First-principles data

formula & symmetry & system & method & remark & separation of the neighboring ruthenium atoms pulled apart most under tensile loading to 0% strain [Å] & separation of the neighboring ruthenium atoms pulled apart most under tensile loading to 1% strain [Å] & separation of the neighboring ruthenium atoms pulled apart most under tensile loading to 2.5% strain [Å] & separation of the neighboring ruthenium atoms pulled apart most under tensile loading to 5% strain [Å] & separation of the neighboring ruthenium atoms pulled apart most under tensile loading to 7.5% strain [Å] & separation of the neighboring ruthenium atoms pulled apart most under tensile loading to 8.8% strain [Å] \\
\hline
Ru & P6$_{3}$/mmc & ordered alloy formed by replacing 1 out of every 16 Ru atoms with Ta, neutral Ru15Ta cell of symmetry P-6m2, in tension along [0001], other stresses relaxed & r2SCAN & run without spin, though a magnetic state lies lower at the highest stress & 2.649 & 2.665 & 2.690 & 2.735 & 2.782 & 2.816 \\